niobium hemicarbide (Nb2C) in P-3m1 (P = 6 GPa) was studied in DFT (PBE), where its ΔV/V0 equals -2.541 %.
Within DFT (PBEsol), AuSbO2 in R-3m (at 2.5 GPa) is found to have a ΔV/V0 of -2.331 %.
Li2La2Ti3O10 in I4/mmm (at 4 GPa) was studied in DFT (PBEsol), where its ΔV/V0 equals -3.302 %.
Within DFT (PBE), TaNbC2 in P-6m2 (at 20 GPa) is found to have a ΔV/V0 of -6.848 %.
AlInMgO4 in R3m (P = 6 GPa) was studied in DFT (PBEsol), where its ΔV/V0 equals -3.284 %.
Within r2SCAN meta-GGA, V2Se5 in I4/mmm (at 6 GPa) is found to have a ΔV/V0 of -18.35 %.
Ba2TiPbO6 in P4/mmm (at 2.5 GPa) was studied in DFT (PBE), where its ΔV/V0 equals -1.913 %.
TaSnPtS6 in P3m1 (at 1 GPa) was studied in rev-vdW-DF2, where its ΔV/V0 equals -2.721 %.
Within DFT (PBEsol), RuZrSr2O6 in I4/m (P = 3 GPa) is found to have a ΔV/V0 of -1.662 %.
Within DFT (PBEsol), MgCdNF in P3m1 (at 1.5 GPa) is found to have a ΔV/V0 of -1.811 %.
Mo5W3N8 in P3m1 (P = 2 GPa) was studied in r2SCAN meta-GGA, where its ΔV/V0 equals -0.524 %.
magnesium tin nitride (MgSnN2) in R3m (P = 2.5 GPa) was studied in DFT (PBE), where its ΔV/V0 equals -2.082 %.
Within r2SCAN meta-GGA, TiSnBa2O6 in P4/mmm (P = 4 GPa) is found to have a ΔV/V0 of -2.222 %.
Ti3Ta2Nb2N7 in R3m (at 6 GPa) was studied in DFT (PBE), where its ΔV/V0 equals -1.921 %.
Within DFT (PBEsol), hexagonal lanthanum sesquioxide (P = 3 GPa) is found to have a ΔV/V0 of -2.411 %.
WAsI in P-6m2 (P = 1 GPa) was studied in PBE+D3(BJ), where its ΔV/V0 equals -1.202 %.